DFT results

* baddeleyite (ZrO2), K interstitial defect, in the lowest form on its migration path: DFT-PBEsol (remark: a rival form or path lies close; not checked against measurements) relaxation volume (charge state +1, electron reservoir at the VBM) 15.4 Å^3, ΔV_rel (q = +1, E_F = E_C) 16.3 Å^3
* the 180° domain wall on (10-10) in wurtzite Al0.500Sc0.500N, the zigzag inversion boundary IDB*, one random arrangement of 216 sites: PBEsol on r²SCAN+rVV10 geometries (remark: not checked against measurements) areal energy density of the domain wall 122 mJ/m², average domain wall migration barrier per unit area for a one-step advance of a flat wall 121 mJ/m²
* tBuOH adsorbed on α-cristobalite SiO2(101) with 2.4 OSiMe3 and 2.4 OH per nm², coverage 0.61 per nm², intact: ωB97M-V//r²SCAN+rVV10 (remark: not checked against measurements; distant slab atoms move, so it may depend on the cell's size; one of several forms of this termination) adsorption energy, defined as E(adsorbate/surface) − E(surface) − E(free adsorbate) -0.75 eV
* single Mo adatom on Ru(0001) with 0.25 ML Ge substituted into the top layer: r²SCAN+rVV10 (remark: not checked against measurements; the slab's magnetism may be an artefact; the added element's arrangement is assumed) activation energy for adatom hopping along the easiest direction 0.581 eV, activation barrier for atomic exchange between the adatom and the surface layer 1.039 eV
* amorphous In-Zn oxide (In:Zn = 2:1), O atom (bonded to 2 In and 2 Zn; 3.97 Å from the defect) at an O vacancy holding one H (charge -1; as H on metal; the missing O was bonded to 3 In and 1 Zn; nearest metals Zn at 1.8 Å, In at 1.8 Å, In at 2.2 Å, Zn at 2.9 Å and In at 3.2 Å): HSE06 on r²SCAN geometries (remark: such values missed their lab check; a learned potential made the glass; it may ionize in a larger cell; metals trap two of the electrons, and in HSE06 such forms are almost never as stable as charge +1; the sign means little, as η is near 1) C_Q(¹⁷O) 3.27 MHz
* H on N's site in free-standing monolayer h-BN: r²SCAN+rVV10 (remark: depends on the cell's size; a lower bound, as the guest's own compounds aren't counted; not checked against measurements) E_form of the neutral defect, B-rich, H reference: H2 gas 3.54 eV, E_form of the neutral defect, N-rich, H reference: H2 gas 6.23 eV
* clean Si(001)-2×1, calculated in a cell of four dimers, neutral Ge atom on Si's site, 1.18 nm² cell: HSE06-D3(BJ)//r²SCAN+rVV10 (remark: its k-points omit Γ, so the gap may be too wide) theoretical gap of the thin slab with its surface states (with Ge in the third atomic layer (between the dimer rows)) 0.83 eV, highest occupied level of the slab (with Ge in the third atomic layer (between the dimer rows), relative to vacuum) -5.49 eV, lowest unoccupied level of the slab (with Ge in the third atomic layer (between the dimer rows), relative to vacuum) -4.66 eV, theoretical gap of the thin slab with its surface states (with Ge in the third atomic layer (under a dimer row)) 0.81 eV, highest occupied level of the slab (with Ge in the third atomic layer (under a dimer row), relative to vacuum) -5.47 eV, lowest unoccupied level of the slab (with Ge in the third atomic layer (under a dimer row), relative to vacuum) -4.66 eV
* gas-phase reaction PtMe2(cod) + NH3 → PtMe(NH2)(cod) + CH4, cod: 1,5-cyclooctadiene: transition-state theory on ωB97M-V//PBE0-D3(BJ) (remark: not checked against measurements; the barrier from the reactants' complex may be much higher) log10 k_eff (s⁻¹) per molecule at 100 Pa co-reactant pressure and 200 °C -15.8, log10 k_eff (s⁻¹) per molecule at 100 Pa co-reactant pressure and 300 °C -12.6, log10 k_eff (s⁻¹) per molecule at 100 Pa co-reactant pressure and 400 °C -10.4